1. Ba8Mn3Os4WO24 [R-3m]: r²SCAN+U crystallographic density Dx 7.73 g/cm³, energy relative to the most stable decomposition products -1 meV atom⁻¹
2. K3Mn5Al2Ge2O18 [P1]: r²SCAN+rVV10 crystallographic density Dx 3.63 g/cm³, energy relative to the most stable decomposition products 49 meV atom⁻¹, cohesion energy 5.17 eV/atom
3. V5O8 [Cc]: r²SCAN+U crystallographic density Dx 4.60 g/cm³, energy relative to the most stable decomposition products 32 meV atom⁻¹
4. PdGeO4 [P2/m]: DFT (r2SCAN) crystallographic density Dx 6.75 g/cm³, cohesion energy 4.29 eV/atom